Simulation summary

A surface Ta atom (bonded to H and 10 Ta; level with the adsorbate-free surface's top heavy atom; one of 2 alike) beside the adsorbed product of the step NH2* → NH* + H* (earlier: NH2 is adsorbed alone) on pristine Ta(110) (coverage 0.81 per nm²) was studied in r2SCAN ΔSCF on r2SCAN+rVV10 geometries (remark: the product may have lower forms), where its core-level Ta 4f7/2 binding energy (from the Fermi level, calibrated to one measured line) equals 21.93 eV, its core-level Ta 4f7/2 binding-energy shift (relative to the substrate's own line) equals 0.36 eV, its initial-state part of the Ta 4f7/2 shift (relative to the substrate's own line) equals 0.45 eV and its final-state (screening) part of the Ta 4f7/2 shift (relative to the substrate's own line) equals -0.09 eV.
A surface Ta atom (bonded to 5 N, and to N of the adsorbate; 0.3 Å below the adsorbate-free surface's top heavy atom) beside intact adsorbed NO on clean cubic TaN(100) in a distorted geometry (coverage 0.65 per nm²) was studied in RPBE ΔSCF on r2SCAN+rVV10 geometries (remark: its lab check passed, but had no case like this; the thin slab distorts; the surface is metastable, as it has a lower form; the slab is probably too thin, so it may be 0.4 eV off; its calibration, in a metal, may not carry over; a bond of the surface opens), where its core-level Ta 4f7/2 binding energy (from the Fermi level, calibrated to one measured line) equals 23.97 eV.